crystal, case, theory, remark, result
the aqueous equilibrium [Mn(H2O)6]²⁺ + HO2⁻ ⇌ [Mn(HO2)(H2O)5]⁺ + H2O, "ligand, in any protonation state: peroxide", PBE0-D3(BJ)/SMD//B3LYP-D4 with no outer waters, the same calculation in ωB97M-V/SMD missed its lab check; the method's mean absolute error on like measurements is 8.8 log units, log10 of the binding constant at 25 °C 9.6
displacement of one H₂O from aqueous [Al(H₂O)₆]³⁺ by C₂H₆O₇P₂²⁻ to form [Al(C₂H₆O₇P₂)(H₂O)₅]⁺, "ligand, in any protonation state: 1-hydroxyethane-1,1-diphosphonate", ωB97M-V/SMD//B3LYP-D4 with 12 explicit outer waters, this method missed its lab check; the method's mean absolute error on like measurements is 1.8 log units, log10 of the binding constant at 25 °C 8.0; standard Gibbs energy of reaction at 25 °C -45.9 kJ/mol
the aqueous equilibrium [Ni(H2O)6]²⁺ + C4H5NO4²⁻ ⇌ [Ni(C4H5NO4)(H2O)3] + 3 H2O, "ligand, in any protonation state: L-aspartate", r2SCAN-D4/SMD//B3LYP-D4 with no outer waters, the same calculation in ωB97M-V/SMD missed its lab check; the method's mean absolute error on like measurements is 8.8 log units, log10 of the binding constant at 25 °C 23.4
aqueous equilibrium [Bi(H2O)8]³⁺ + C2H4O7P2⁴⁻ ⇌ [Bi(C2H5O7P2)(OH)(H2O)4]⁻ + 3 H2O, "ligand, in any protonation state: 1-hydroxyethane-1,1-diphosphonate", r2SCAN-D4/SMD//B3LYP-D4 with 12 explicit outer waters, the same calculation in ωB97M-V/SMD missed its lab check; the method's mean absolute error on like measurements is 1.9 log units, log10 of the binding constant at 25 °C 20.9
the aqueous equilibrium [In(H2O)6]³⁺ + H2PO4⁻ ⇌ [In(H2PO4)(H2O)5]²⁺ + H2O, "ligand, in any protonation state: phosphate", ωB97M-V/SMD//B3LYP-D4 with 12 explicit outer waters, this method missed its lab check; the method's mean absolute error on like measurements is 1.8 log units, log10 of the binding constant at 25 °C 1.9; standard Gibbs energy of reaction at 25 °C -11.0 kJ/mol
substitution of NH₃ for H₂O in aqueous [Pt(NH₃)(H₂O)₃]²⁺ to form [Pt(NH₃)₂(H₂O)₂]²⁺, -, ωB97M-V/C-PCM//B3LYP-D4 with no outer waters, the same calculation in ωB97M-V/SMD missed its lab check, log10 of the binding constant at 25 °C 16.7
[MoF₂(H₂O)₄]+ + F- = [MoF₃(H₂O)₃] + H₂O (aqueous), -, ωB97M-V/SMD//B3LYP-D4 with no outer waters, this method missed its lab check; the method's mean absolute error on like measurements is 8.1 log units, log10 of the binding constant at 25 °C 15.5; standard Gibbs energy of reaction at 25 °C -88.8 kJ/mol
ligand substitution in water (C₄H₄O₆²⁻ + [In(H₂O)₆]³⁺ ⇌ [In(C₄H₄O₆)(H₂O)₄]⁺ + 2 H₂O), "ligand, in any protonation state: L-tartrate", ωB97M-V/SMD//B3LYP-D4 with 12 explicit outer waters, this method missed its lab check; the method's mean absolute error on like measurements is 1.8 log units, log10 of the binding constant at 25 °C 3.8; standard Gibbs energy of reaction at 25 °C -21.7 kJ/mol
the aqueous equilibrium [Ga(H2O)6]³⁺ + CHO2⁻ ⇌ [Ga(CHO2)(H2O)5]²⁺ + H2O, "ligand, in any protonation state: formate", ωB97M-V/SMD//B3LYP-D4 with 12 explicit outer waters plus a DLPNO-CCSD(T) correction found without them, the same calculation in ωB97M-V/SMD missed its lab check; the method's mean absolute error on like measurements is 2.3 log units, log10 of the binding constant at 25 °C 3.1
the aqueous equilibrium [Co(C3H2O4)(H2O)4] + C3H2O4²⁻ ⇌ [Co(C3H2O4)2(H2O)2]²⁻ + 2 H2O, "ligand, in any protonation state: malonate", PBE0-D3(BJ)/SMD//B3LYP-D4 with 12 explicit outer waters, the same calculation in ωB97M-V/SMD missed its lab check; the method's mean absolute error on like measurements is 2.2 log units, log10 of the binding constant at 25 °C 4.3
the aqueous equilibrium [ZnCl2(H2O)2] + Cl⁻ ⇌ [ZnCl3(H2O)]⁻ + H2O, -, DLPNO-CCSD(T)/CBS//B3LYP-D4 plus ωB97M-V/SMD solvation with no outer waters, the same calculation in ωB97M-V/SMD missed its lab check; the method's mean absolute error on like measurements is 9.5 log units, log10 of the binding constant at 25 °C 9.0
complex formation in aqueous solution according to [Cu(H₂O)₄]⁺ + CH₄N₂O ⇄ [Cu(CH₄N₂O)(H₂O)₂]⁺ + 2 H₂O, "ligand, in any protonation state: urea", DLPNO-CCSD(T)/CBS//B3LYP-D4 plus ωB97M-V/SMD solvation with no outer waters, the same calculation in ωB97M-V/SMD missed its lab check; the method's mean absolute error on like measurements is 9.5 log units, log10 of the binding constant at 25 °C 3.2
displacement of 3 H₂O from [Ni(H₂O)₆]²⁺(aq) by C₅H₇NO₄²⁻(aq) to form [Ni(C₅H₇NO₄)(H₂O)₃](aq), "ligand, in any protonation state: L-glutamate", r2SCAN-D4/SMD//B3LYP-D4 with 12 explicit outer waters, the same calculation in ωB97M-V/SMD missed its lab check; the method's mean absolute error on like measurements is 1.9 log units, log10 of the binding constant at 25 °C 10.3
solution-phase equilibrium NH₃ + [Hg(NH₃)₃(H₂O)₂]²⁺ ⇌ [Hg(NH₃)₄]²⁺ + 2 H₂O (solvent: water), -, ωB97M-V/SMD//B3LYP-D4 with 12 explicit outer waters, this method missed its lab check; the method's mean absolute error on like measurements is 1.8 log units, log10 of the binding constant at 25 °C 2.2; standard Gibbs energy of reaction at 25 °C -12.3 kJ/mol
inner-sphere complexation of [VCl(H₂O)₅]²⁺ with Cl⁻ in water to give [VCl₂(H₂O)₄]⁺ and H₂O, -, r2SCAN-D4/SMD//B3LYP-D4 with no outer waters, the same calculation in ωB97M-V/SMD missed its lab check; the method's mean absolute error on like measurements is 8.8 log units, log10 of the binding constant at 25 °C 8.7
displacement of one H₂O from aqueous [Ru(H₂O)₆]³⁺ by C₄H₄O₄²⁻ to form [Ru(C₄H₅O₄)(OH)(H₂O)₄]⁺, "ligand, in any protonation state: succinate", ωB97M-V/SMD//B3LYP-D4 with 12 explicit outer waters, this method missed its lab check; the method's mean absolute error on like measurements is 1.8 log units, log10 of the binding constant at 25 °C 6.5; standard Gibbs energy of reaction at 25 °C -37.3 kJ/mol
the aqueous equilibrium [In(H2O)6]³⁺ + C3H3N2⁻ ⇌ [In(C3H4N2)(OH)(H2O)4]²⁺ + H2O, "ligand, in any protonation state: imidazole", ωB97M-V/SMD//B3LYP-D4 with no outer waters, this method missed its lab check; the method's mean absolute error on like measurements is 8.1 log units, log10 of the binding constant at 25 °C 24.1; standard Gibbs energy of reaction at 25 °C -137.7 kJ/mol
reaction [Ga(H₂O)₆]³⁺ + NO₃⁻ ⇌ [Ga(NO₃)(H₂O)₅]²⁺ + H₂O in aqueous solution, "ligand, in any protonation state: nitrate", LC-ωPBE-D3(BJ)/SMD//B3LYP-D4 with no outer waters, the same calculation in ωB97M-V/SMD missed its lab check; the method's mean absolute error on like measurements is 8.8 log units, log10 of the binding constant at 25 °C 2.2
the aqueous equilibrium [In(C2O4)2(H2O)2]⁻ + C2O4²⁻ ⇌ [In(C2O4)3]³⁻ + 2 H2O, "ligand, in any protonation state: oxalate", LC-ωPBE-D3(BJ)/SMD//B3LYP-D4 with no outer waters, the same calculation in ωB97M-V/SMD missed its lab check; the method's mean absolute error on like measurements is 8.8 log units, log10 of the binding constant at 25 °C 13.5
the aqueous equilibrium [Co(H2O)6]²⁺ + H3SiO4⁻ ⇌ [Co(H3SiO4)(H2O)5]⁺ + H2O, "ligand, in any protonation state: silicate", PBE0-D3(BJ)/SMD//B3LYP-D4 with 12 explicit outer waters, the same calculation in ωB97M-V/SMD missed its lab check; the method's mean absolute error on like measurements is 2.2 log units, log10 of the binding constant at 25 °C 3.5
aqueous equilibrium [AsCl3] + Cl⁻ ⇌ [AsCl4]⁻, -, r2SCAN-D4/SMD//B3LYP-D4 with no outer waters, the same calculation in ωB97M-V/SMD missed its lab check; the method's mean absolute error on like measurements is 8.8 log units, log10 of the binding constant at 25 °C 3.9
aqueous equilibrium [Co(H2O)6]³⁺ + C2H4O7P2⁴⁻ ⇌ [Co(C2H4O7P2)(H2O)3]⁻ + 3 H2O, "ligand, in any protonation state: 1-hydroxyethane-1,1-diphosphonate", r2SCAN-D4/SMD//B3LYP-D4 with no outer waters, "the same calculation in ωB97M-V/SMD missed its lab check; the method's mean absolute error on like measurements is 8.8 log units; a ligand is largely a radical, so the oxidation state is only formal", log10 of the binding constant at 25 °C 56.5
complexation reaction [In(H₂O)₆]³⁺ + C₂H₈N₂ = [In(C₂H₈N₂)(H₂O)₄]³⁺ + 2 H₂O in water, "ligand, in any protonation state: ethylenediamine", r2SCAN-D4/SMD//B3LYP-D4 with 12 explicit outer waters, the same calculation in ωB97M-V/SMD missed its lab check; the method's mean absolute error on like measurements is 1.9 log units; a structure keeps a stray imaginary mode, log10 of the binding constant at 25 °C 11.6
[Fe(H₂O)₆]³⁺(aq) + Cl⁻(aq) ⇌ [FeCl(H₂O)₅]²⁺(aq) + H₂O, -, r2SCAN-D4/SMD//B3LYP-D4 with 12 explicit outer waters, the same calculation in ωB97M-V/SMD missed its lab check; the method's mean absolute error on like measurements is 1.9 log units, log10 of the binding constant at 25 °C 0.8